DFT results

[r2SCAN] Pb5Se5O (space group C2/m): N(E) within ~0.4 eV of EF = 0.437 states/eV per atom
[LDA] BeCu2SiSe4 (space group Amm2): N(E) within ~0.4 eV of EF = 0.197 states/eV per atom
[PBEsol] In2GaAs3 (space group C2/m), at 3 GPa: N(E) within ~0.4 eV of EF = 0.315 states/eV per atom
[LAK] Ru2Co3Si10 (space group R-3m): N(E) within ~0.4 eV of EF = 0.319 states/eV per atom
[r2SCAN] Au6InGe (space group Pmmm): N(E) within ~0.4 eV of EF = 0.330 states/eV per atom, relative energy vs. I4/mmm ordering = 6.863 meV atom⁻¹
[HSE12s] Cu4Ag2PdIn3Sn2 (space group Pm), +1% [001] uniaxial strain: N(E) within ~0.4 eV of EF = 0.292 states/eV per atom
[HSE06] Li3MgRe2Pd18 (space group I4mm): N(E) within ~0.4 eV of EF = 0.677 states/eV per atom
[rVV10] BiSb3S3 (space group R-3m), -1% biaxial strain in the (0001) plane: N(E) within ~0.4 eV of EF = 0.117 states/eV per atom, E(ε) − E(0) = 1.443 meV atom⁻¹, mean in-plane normal stress in the tension-positive convention = -0.855 GPa
[TM] Ta2Co8NiGa (space group P3m1): N(E) within ~0.4 eV of EF = 1.213 states/eV per atom, spin polarisation near the Fermi level = -29.04 %, maximum site-projected spin moment = 1.568 Bohr magnetons
[PBEsol] Sn4CdTe5 (space group P-6m2): N(E) within ~0.4 eV of EF = 0.185 states/eV per atom
[r2SCAN] Hf4MoSi3C8 (space group P3m1): N(E) within ~0.4 eV of EF = 0.233 states/eV per atom
[LDA] InLiO (space group Pmmm), at 2.5 GPa: N(E) within ~0.4 eV of EF = 0.171 states/eV per atom
[TASK] VTi2Si3C6 (space group P3m1), at 4 GPa: N(E) within ~0.4 eV of EF = 0.259 states/eV per atom
[r2SCAN] HfTiZr2Ta4Ge4 (space group P4mm), +1% [100] uniaxial strain: N(E) within ~0.4 eV of EF = 0.489 states/eV per atom, E(ε) − E(0) = 0.304 meV atom⁻¹, uniaxial stress (tension positive) = 0.665 GPa
[r2SCAN] WCo6Al5 (space group Cmmm), FM: N(E) within ~0.4 eV of EF = 0.379 states/eV per atom, spin polarisation near the Fermi level = 47.23 %, maximum site-projected spin moment = 0.773 Bohr magnetons
[r2SCAN] Sr2Ca2Ga3GeN4 (space group Pm): N(E) within ~0.4 eV of EF = 0.166 states/eV per atom
[r2SCAN] Ni7Ge2Si2 (space group P3m1): N(E) within ~0.4 eV of EF = 0.502 states/eV per atom
[LDA] ZrTiSi2 (space group Pmm2), under an applied pressure of 9 GPa: N(E) within ~0.4 eV of EF = 0.543 states/eV per atom
[PBEsol] V3Ta4 (space group R-3), keeping the V3Mo4 lattice: N(E) within ~0.4 eV of EF = 1.368 states/eV per atom
[PBEsol] Sn2CrTe2F2 (space group P-4m2), biaxial ε∥ = +4.5%, (001) plane (remark: not the ground state): N(E) within ~0.4 eV of EF = 0.591 states/eV per atom, maximum site-projected spin moment = 3.295 Bohr magnetons, E(ε) − E(0) = 13.94 meV atom⁻¹, mean in-plane normal stress in the tension-positive convention = 1.672 GPa
[HSE12] NbW3Se7Te (space group P3m1), -3% uniaxial strain along [1-100]: N(E) within ~0.4 eV of EF = 0.195 states/eV per atom
[SOGGA] IrPdNi4Ge4Si2 (space group I4mm), biaxial ε∥ = +2.4%, (100) plane: N(E) within ~0.4 eV of EF = 0.495 states/eV per atom
[HSE06] W2Rh2CoAl5 (space group P-1), P-1 ordering: N(E) within ~0.4 eV of EF = 0.298 states/eV per atom
[BEEF-vdW] UAu2Sn (space group R-3m): N(E) within ~0.4 eV of EF = 1.283 states/eV per atom, maximum site-projected spin moment = 2.451 Bohr magnetons
[MGGAC] LaPt5 (space group R3m): N(E) within ~0.4 eV of EF = 0.796 states/eV per atom
[HSE06+D3(BJ)] TaW3Se8 (space group P-6m2): N(E) within ~0.4 eV of EF = 0.149 states/eV per atom
[revTPSS] ScIn2SiS2 (space group C2/c), under an applied pressure of 4 GPa: N(E) within ~0.4 eV of EF = 0.287 states/eV per atom
[r2SCAN] Pt5Ni3 (space group Cmmm), without spin polarization: N(E) within ~0.4 eV of EF = 1.674 states/eV per atom
[mBEEF] FeAl12 (space group Im-3): N(E) within ~0.4 eV of EF = 0.312 states/eV per atom
[mBEEF] PtAu (space group Cmmm): N(E) within ~0.4 eV of EF = 0.600 states/eV per atom
[r2SCAN] Ti2NbCu6Al3 (space group P4/mmm), -0.5% biaxial strain in the (001) plane: N(E) within ~0.4 eV of EF = 0.471 states/eV per atom, spin polarisation near the Fermi level = 10.56 %, maximum site-projected spin moment = 0.761 Bohr magnetons
[r2SCAN+D3(BJ)] MoSeTe (space group Pm), biaxial ε∥ = -1.5%, (001) plane: N(E) within ~0.4 eV of EF = 0.258 states/eV per atom, E(ε) − E(0) = 5.803 meV atom⁻¹, mean in-plane normal stress in the tension-positive convention = -2.669 GPa